Compound; Case; Functional; Remark; Quadrupole coupling C_Q of ⁶⁷Zn [MHz]; Field-gradient asymmetry η
amorphous InGaZnO4; "Zn atom (bonded to 4 O; 3.79 Å from the defect) at an O vacancy holding one H (charge -1; as H on metal; the missing O was bonded to 1 In, 1 Ga and 1 Zn; nearest metals Ga at 1.4 Å, In at 1.7 Å, Zn at 2.2 Å, Zn at 3.3 Å and In at 3.5 Å)"; r2SCAN; "such values missed their lab check; a learned potential made the glass; metals trap two of the electrons, and in HSE06 such forms are almost never as stable as charge +1"; 17.5; 0.44